HSE06 on r2SCAN geometries predicts that an O atom (bonded to 1 In and 3 Ga; 3.15 Å from the defect) at an O vacancy holding one H (charge +1; as H on metal; the missing O was bonded to 2 In, 1 Ga and 1 Zn; nearest metals In at 2.0 Å, Zn at 2.1 Å, Ga at 2.2 Å, In at 2.8 Å and Zn at 3.2 Å) in InGaZnO4 in the amorphous state (remark: such values missed their lab check; a learned potential made the glass) has a ¹⁷O C_Q of -2.88 MHz.